PbFAt (P4/nmm), sheet, 1 layer; rev-vdW-DF2; computed energy gap 1.6 eV
Np2Pd2In (P4/mbm), Ga substituting for In, 1 in 6; PET-OMat-S (machine-learned potential) (remark: not the ground state); ΔE_sub 0.1 eV
fluorite-type PtSn2 (Fm-3m), (110) surface, 6.8 Å film; r2SCAN meta-GGA; electron work function 4.5 eV
PdRbCsH₄ (No. 119); SevenNet-l3i5 (machine-learned potential); heat of formation -0.3 eV atom⁻¹
RbMgRhCl6 (P312), (11-20) surface, 9.4 Å film; r2SCAN meta-GGA; computed energy gap 1.2 eV
Tl3SbAs2Te6 (C2/m); r2SCAN meta-GGA; incompressibility 35 GPa
ZnFeLa₂O₆ (No. 148), substitutional Sr on the La site, site fraction 1/8; HISS; total spin moment m_s of the cell 15 μB; largest atomic spin magnetic moment 3.544 μB
Li8Pb3 (C2/m), (110) surface, 12.1 Å film; r2SCAN meta-GGA; mean distance to the closest neighbouring atom 2.739 Å; separation of the film's two opposite outermost atomic planes 11.33 Å; minimum atomic pair distance r_min 2.624 Å
Zn₄RhY (No. 216), substitutional La on the Y site, site fraction 1/4; HSE06 hybrid DFT; computed largest energy gap near the Fermi level 0.349 eV; computed gap between the highest occupied and lowest unoccupied levels 0.349 eV
ThCr2Si2-type Co₂LaP₂, (101) facet, slab thickness = 3.5 Å; DFT (PBEsol); total magnetic moment per atom 0.1 Bohr magnetons per atom
Al₃Pt₂ (No. 164), substitutional Sc on the Pt site, site fraction 1/18; r2SCAN+SOC (remark: doubtful: it includes the strain energy of another functional's geometry); ΔE_sub 3.9 eV
Ag₃CuPd₁₀Mo₂ (No. 38); r2SCAN meta-GGA; mean interatomic distance between copper and its 12 nearest neighbouring atoms 2.805 Å